Computed values

Task: estimate the r²SCAN result for tetragonal Cu2W (I4/mmm) (at the lattice parameters of TaCu2).
Answer: electronic density of states near the Fermi level (within about 0.2 eV) 0.525 states/eV per atom and avg. Fermi velocity vF 5.628 10⁵ m/s

Q: What does r²SCAN give for hexagonal Ni2Ge (P63/mmc) (biaxially strained by -2% in the (0001) plane)?
A: The electronic density of states near the Fermi level (within about 0.2 eV) is 0.574 states/eV per atom, the E(ε) − E(0) is 13.68 meV per atom and the average of the two in-plane principal stresses (tension taken as positive) is -9.502 GPa.

Q: What does RPA@r²SCAN give for Nb2TiNi (P4mm) (remark: doubtful: it includes the strain energy of another functional's geometry)?
A: The formation energy from the elements is -0.07 eV per atom.

Task: estimate the PET-OMat-S (machine-learned potential) result for tetragonal CdPtSc (I4mm).
Answer: elastic modulus C44 53.21 GPa and Poisson's ratio (Voigt–Reuss–Hill average) 0.316

Q: What does LDA give for orthorhombic Pt2TaAl (Pmm2)?
A: The electronic density of states near the Fermi level (within about 0.2 eV) is 0.464 states/eV per atom and the avg. Fermi velocity vF is 4.509 10⁵ m/s.

Task: estimate the LDA result for tetragonal V2YLaO8 (I-4m2).
Answer: electron effective mass 1.07 m_e

Task: estimate the GGA-PBEsol result for cubic InLu3S (Pm-3m).
Answer: minimum optical phonon frequency ω_min at the Γ point (imaginary modes negative) 59.87 1/cm

Q: What does BLYP give for orthorhombic HfZn2O4 (Imma)?
A: The formation energy from the elements is -2.41 eV per atom.

Task: estimate the GGA-PBEsol result for Mg2Cd2Hg2TeS5 (C2) (+1.5% uniaxial strain along [010]).
Answer: volume per atom 25.7 Å³ per atom

Task: estimate the evGW0@r²SCAN result for cubic Mg6GeO8 (Fm-3m) (external pressure of 3 GPa).
Answer: theoretical band gap 7.61 eV

Task: estimate the r²SCAN result for monoclinic RuFe2Nb9 (C2/m) (biaxially strained by +1% in the (001) plane).
Answer: minimum optical phonon frequency ω_min at the Γ point (imaginary modes negative) 101.7 1/cm

Q: What does GGA-PBEsol give for rhombohedral LaNaTe2 (R-3m)?
A: The K0 is 29 GPa.